Calculated properties

crystal & space group & theory & result \\
\hline
Cd$_{4}$BeSe$_{5}$ & I-4, no. 82 & r²SCAN with independent particles and G0W0's gap, at 589 nm & birefringence at 589 nm (if below the direct band gap) 0.008; real part of the refractive index at 589 nm (provided the direct gap exceeds the photon energy) 2.64 \\
strontium yttrium oxide & Pnma, no. 62 & r²SCAN with independent particles and HSE06's gap, at 589 nm & birefringence at 589 nm (if below the direct band gap) 0.036; real part of the refractive index at 589 nm (provided the direct gap exceeds the photon energy) 1.94 \\
La3YO6 & R-3 & r²SCAN with independent particles and HSE06's gap, at 589 nm & birefringence at 589 nm (if below the direct band gap) 0.009; real part of the refractive index at 589 nm (provided the direct gap exceeds the photon energy) 1.96 \\
Zn$_{5}$SeS$_{4}$ & I-4, no. 82 & r²SCAN with independent particles and HSE06's gap, at 589 nm & birefringence at 589 nm (if below the direct band gap) 0.001; real part of the refractive index at 589 nm (provided the direct gap exceeds the photon energy) 2.42 \\
brookite (titanium dioxide) & - & r²SCAN with independent particles and HSE06's gap, at 589 nm & birefringence at 589 nm (if below the direct band gap) 0.091; real part of the refractive index at 589 nm (provided the direct gap exceeds the photon energy) 2.46 \\
β-bismuth tetratitanate & - & r²SCAN with independent particles and HSE06's gap, at 589 nm & birefringence at 589 nm (if below the direct band gap) 0.130; real part of the refractive index at 589 nm (provided the direct gap exceeds the photon energy) 2.44 \\
Sr$_{2}$La$_{2}$O$_{5}$ & Cmce, no. 64 & an independent-particle absorption spectrum (r²SCAN, shifted to HSE06's gap) & birefringence at 589 nm (if below the direct band gap) 0.038; real part of the refractive index at 589 nm (provided the direct gap exceeds the photon energy) 2.03; calculated energy of the absorption threshold above the fundamental gap 0.12 eV; birefringence (λ = 589 nm) 0.038; index of refraction at 589 nm 2.034 \\
clinopyroxene CaZnGe$_{2}$O$_{6}$ & - & r²SCAN with independent particles and HSE06's gap, at 589 nm & birefringence at 589 nm (if below the direct band gap) 0.045; real part of the refractive index at 589 nm (provided the direct gap exceeds the photon energy) 1.82 \\
lithium thiogallate & Pna2$_{1}$, no. 33 & r²SCAN with independent particles and HSE06's gap, at 589 nm & birefringence at 589 nm (if below the direct band gap) 0.020; real part of the refractive index at 589 nm (provided the direct gap exceeds the photon energy) 2.22 \\
KSbS2 & C2/c & r²SCAN with independent particles and HSE06's gap, at 589 nm & birefringence at 589 nm (if below the direct band gap) 0.698; real part of the refractive index at 589 nm (provided the direct gap exceeds the photon energy) 2.74 \\
Pb$_{2}$OF$_{2}$ & P4$_{2}$/nmc, no. 137 & r²SCAN with independent particles and HSE06's gap, at 589 nm & birefringence at 589 nm (if below the direct band gap) 0.023; real part of the refractive index at 589 nm (provided the direct gap exceeds the photon energy) 2.07 \\
tellurium dioxide & P2$_{1}$2$_{1}$2$_{1}$, no. 19 & r²SCAN with independent particles and HSE06's gap, at 589 nm & birefringence at 589 nm (if below the direct band gap) 0.115; real part of the refractive index at 589 nm (provided the direct gap exceeds the photon energy) 2.32 \\
LiBiSi$_{2}$O$_{6}$ & C2/c, no. 15 & r²SCAN with independent particles and HSE06's gap, at 589 nm & birefringence at 589 nm (if below the direct band gap) 0.085; real part of the refractive index at 589 nm (provided the direct gap exceeds the photon energy) 1.86 \\
CsAlS$_{2}$ & C2/c, no. 15 & r²SCAN+rVV10 with independent particles and HSE06's gap, at 589 nm & birefringence at 589 nm (if below the direct band gap) 0.064; real part of the refractive index at 589 nm (provided the direct gap exceeds the photon energy) 1.96 \\
CuNbO3F & P-1 & r²SCAN+U with independent particles and r²SCAN+U's gap, at 589 nm & birefringence at 589 nm (if below the direct band gap) 0.426; real part of the refractive index at 589 nm (provided the direct gap exceeds the photon energy) 2.38 \\